First-principles data

Crystal; Space group; System; Theory; Result
wurtzite magnesium telluride; P63mc, No. 186; (11-20) face, 9.2 Å film; DFT (PBE); "average nearest-neighbor distance 2.760 angstrom; geometric slab thickness excluding atomic radii 7.308 angstrom; separation of the closest pair of atoms 2.737 angstrom"
tetradymite-type Sb2SeTe2; -; free-standing 2D crystal, 2 layers; RPBE+D3(BJ); electron affinity χ 4.2 eV